Computed values

α-MgCl2 in R-3m, neutral Mg vacancy, Cl-rich chemical potentials, 36 atoms per supercell, biaxial ε∥ = +2% in (0001) / PBE+D3(BJ) / E_f 2.0 eV
ordered Ge0.5Si2.5N4 in Pm, neutral N vacancy (site 1 of 8), 28-atom supercell, referenced to the pure elements / PET-OMat-S+D3(BJ) (machine-learned potential) / E_f 4.1 eV
ordered Ba0.5Sr0.5TiO3 in Pm, neutral O vacancy (site 3 of 4), 30-atom supercell, referenced to the pure elements / GGA-PBEsol / E_f 5.3 eV
Cd4Zn2S3Se3 in P3m1, neutral Zn self-interstitial, 36-atom supercell, referenced to the pure elements / PET-OMat-S (machine-learned potential) / E_f 1.7 eV